Formula; Symmetry; Case; Functional; Fluorine adsorption energy calculated with the r²SCAN functional [eV]
HfSb2 (20-1) surface; #12; slab: large; r2SCAN; -1.646
GaTi6Sb (001) surface; #38; slab: large; r2SCAN; -2.751
Ni6UGe4 (10-10) surface; #187; -; r2SCAN; -1.197
Zr6O2N (0001) surface; #162; slab: large; r2SCAN; -2.979